## SSr4Te3 (Cmmm, no. 65)
DFT (PBEsol) results
atomic volume: 33.7 A^3/atom

## Ag2CdGeSe3Te (Cm), (010) surface, 8.4 Å film
HSE06 hybrid DFT results
calculated smallest direct gap: 1.862 eV

## Ca5Ir3O12 (P-62m, no. 189), iron atom occupying an iridium lattice site (Fe_Ir), site fraction 1/6
DFT (PBEsol) results
remark: doubtful: the cells may be in different spin or electronic states, so their differences needn't come from the stated change
substitution energy: -1.03 eV

## HfMn2O8W(010) surface (Cmmm, no. 65), thickness t = 10.5 Å
HSEsol results
remark: not the ground state
EA: 5.25 eV

## Mg3Zn8Ga (Cm)
DFT-LDA results
density of states within about 0.4 eV of the Fermi energy: 0.273 states/eV per atom

## Cs2GeBrCl4I (I4mm)
r2SCAN meta-GGA results
single-crystal elastic constant C33: 13.18 GPa
single-crystal elastic constant C44: 8.06 GPa
formation energy referenced to the I4mm phases of Cs2GeCl5I and Cs2GeBr5I: 0.445 meV per atom
Poisson's ratio ν_H in the Hill approximation: 0.268
polycrystalline P-wave velocity: 2.311 km/s
transverse sound velocity v_t of the polycrystalline aggregate: 1.302 km/s

## L12 AlPt3, gallium atom occupying an aluminum lattice site (Ga_Al), site fraction 1/8
mBEEF results
density of states within about 0.4 eV of the Fermi energy: 0.552 states/eV per atom

## CaAgCuSi2 (I-4m2)
DFT (PBEsol) results
remark: without LO-TO splitting
highest optical phonon frequency at Γ: 441 cm^-1

## BaMg2MnSe4 (P21/m), neutral Ba vacancy, 32-atom cell, from the pure elements
PET-OMat-S (machine-learned potential) results
energy of formation: 4.41 eV

## anti-NiAs-type NNb, cadmium atom occupying a niobium lattice site (Cd_Nb), site fraction 1/18
DFT (PBEsol) results
substitution energy: 4.71 eV

## MoNbSe4 (Cm, no. 8)
optB88-vdW results
density of states within about 0.4 eV of the Fermi energy: 0.415 states/eV per atom

## HfPb2Pt5 (I4/mmm, no. 139)
r2SCAN meta-GGA results
crystallographic density D_x: 17.76 g/cm3
mean NN distance: 2.901 angstrom
lattice constant a: 7.099 angstrom
c: 5.819 angstrom
mean nearest-neighbour (NN) distance of hafnium for a coordination number of 12: 3.010 angstrom
mean nearest-neighbour (NN) distance of platinum for a coordination number of 12: 3.010 angstrom